DFT results

Crystal & Symmetry & Functional & Interband ε2 (3 eV) & Interband ε2 (5 eV) \\
\hline
La3Rh2Ge7 & Cmmm & DFT-r2SCAN & 13 & 8.9 \\